{"compound": "α-GaN", "system": "Be-vacancy pair (Be_Ga–V_N), charge +1, spin 1/2, about C3v symmetry, nucleus: Ga with 4 N at 1.94 to 1.95 Å, 3.22 Å from the atom with the most spin", "method": "PBEsol on HSE06 geometries", "remark": "this charge is never the stable one; rough, as it's sensitive to the k-mesh; the isotropic part lacks core polarization", "isotropic ⁶⁹Ga hyperfine coupling a [MHz]": 23.7, "axial ⁶⁹Ga hyperfine coupling b (A∥ = a + 2b) [MHz]": 1.10}
{"compound": "ZB GaAs", "system": "O-Sn pair (O_As–Sn_Ga), charge +1, spin 1/2, about C3v symmetry, nucleus: Ga with 4 As at 2.44 to 2.47 Å, 4.15 Å from the atom with the most spin, mean of 3 alike", "method": "DD-PBE0 on HSE06 geometries", "remark": "this charge is never the stable one; the isotropic part lacks core polarization", "isotropic ⁶⁹Ga hyperfine coupling a [MHz]": 21.8, "axial ⁶⁹Ga hyperfine coupling b (A∥ = a + 2b) [MHz]": 6.45}
{"compound": "monoclinic Ga2O3", "system": "Hf-Li pair (Hf_Ga–Li_Ga), charge 0, spin 1/2, on the Ga site with 6 O at a mean 2.00 Å and the Ga site with 6 O at a mean 2.00 Å, about C1 symmetry, nucleus: Ga with 4 O at 1.80 to 1.88 Å, 3.3 Å from the atom with the most spin", "method": "PBEsol on HSE06 geometries", "remark": "the isotropic part lacks core polarization", "isotropic ⁶⁹Ga hyperfine coupling a [MHz]": -22.8, "axial ⁶⁹Ga hyperfine coupling b (A∥ = a + 2b) [MHz]": 0.66}
{"compound": "InGaZnO4", "space_group": "P2/m", "system": "W-Zn pair (W_In–Zn_Ga), Ga and Zn ordered in rows, charge +1, spin 1/2, on the In site with 6 O at a mean 2.19 Å, about C1 symmetry, nucleus: Ga with 5 O at 1.84 to 2.12 Å, 3.63 Å from the atom with the most spin", "method": "HSE06", "remark": "the isotropic part lacks core polarization", "isotropic ⁶⁹Ga hyperfine coupling a [MHz]": 31.9, "axial ⁶⁹Ga hyperfine coupling b (A∥ = a + 2b) [MHz]": 1.65}
{"compound": "zinc-blende GaP", "space_group": "F-43m", "system": "Zn on Ga's site next to Zn on Ga's site, charge -1, spin 1/2, about C2v symmetry, nucleus: Ga with 4 P at 2.32 to 2.37 Å, 2.32 Å from the atom with the most spin, mean of 2 alike", "method": "r²SCAN on HSE06 geometries", "remark": "probably depends on the cell's size; the isotropic part lacks core polarization; in a test radical the isotropic part was over 25% off the all-electron value", "isotropic ⁶⁹Ga hyperfine coupling a [MHz]": -29.6, "axial ⁶⁹Ga hyperfine coupling b (A∥ = a + 2b) [MHz]": -0.98}
{"compound": "alpha-Ge", "system": "Ga-N pair (Ga_Ge–N_Ge), at the measured lattice, charge -1, spin 1/2, about C3v symmetry, nucleus: Ga with 1 N at 2.14 Å and 3 Ge at 2.48 Å, part of the defect, 3.4 Å from the atom with the most spin", "method": "DD-PBE0 on HSE06 geometries", "remark": "the cell is far too small for this state; sensitive to the k-mesh; rough, as it's sensitive to the k-mesh; the isotropic part lacks core polarization", "isotropic ⁶⁹Ga hyperfine coupling a [MHz]": -12.0, "axial ⁶⁹Ga hyperfine coupling b (A∥ = a + 2b) [MHz]": 4.88}
{"compound": "wurtzite AlN", "system": "Ga-vacancy pair (Ga_Al–V_N), charge 0, spin 1/2, about C1 symmetry, nucleus: Ga with 3 N at 1.97 to 2.00 Å, part of the defect and with the most spin", "method": "DD-PBE0 on HSE06 geometries", "remark": "the isotropic part lacks core polarization", "isotropic ⁶⁹Ga hyperfine coupling a [MHz]": 1967, "axial ⁶⁹Ga hyperfine coupling b (A∥ = a + 2b) [MHz]": 55.7}